Calculated properties

## fluorite-type CuAl$_2$, (110) surface plane, 12.3 Å thick layer
DFT-PBE results
mean distance to the nearest neighbour: 2.505 Å
distance between the film's outermost nuclei: 10.28 Å
shortest distance between two atoms: 2.502 Å

## monoclinic Al$_3$BP$_4$ (#8), (010) surface plane, 3.7 Å thick layer
PBE+D3(BJ) results
electron affinity: 3.85 eV

## orthorhombic LiHS (#40), lithium-site lead, 1/16 substitution
DFT-PBEsol results
lattice constant a: 6.280 Å
lattice constant b: 5.741 Å
lattice constant c: 5.234 Å
mean distance from the doped site to its 4 nearest neighbours: 2.892 Å
change in volume per atom: 3.369 %

## monoclinic PdCo$_6$ (#12), (100) surface plane, 3.9 Å thick layer
DFT-PBEsol results
work function: 4.56 eV

## Cd3SSeTe (Imm2), (010) surface, 11.1 Å film
PW91 results
electron affinity: 4.38 eV

## CuAgI2 (P-4m2)
PBEsol0 results
remark: doubtful: the pseudopotential, basis or grid may have caused an error
computed band gap: 2.66 eV

## rhombohedral Hf$_2$CN (#166), carbon-site phosphorus, x_P = 12.5%
DFT-r2SCAN results
density of states within about 0.4 eV of the Fermi level: 0.224 states/eV per atom

## monoclinic NbTaO$_5$ (#6), neutral niobium-site vacancy, cell size N$_{atoms}$ = 28
SCAN results
remark: doubtful: the moment doesn't fit the electron count, so bands are partly filled on this k-mesh
computed widest gap near the Fermi level: 1.887 eV
computed gap between filled and empty levels: 0.000 eV